DFT results

iridium boride (IrB) (Cmcm) by r2SCAN => density of states within about 0.2 eV of the Fermi level 0.112 states/eV per atom, Drude plasma energy (mean over directions) 3.689 eV, resistivity times mean free path, ρλ (mean over directions) 29.20 10⁻¹⁶ Ω m², energy relative to the P4/nmm structure -44.75 meV/atom
Ni3Sn (I4/mmm) by AM05 => density of states within about 0.2 eV of the Fermi level 0.619 states/eV per atom, mean Fermi velocity 4.099 10⁵ m/s, Drude plasma energy (mean over directions) 5.142 eV, Drude plasma energy (in the basal plane) 4.395 eV, Drude plasma energy (along c) 6.378 eV, resistivity times mean free path, ρλ (mean over directions) 9.186 10⁻¹⁶ Ω m²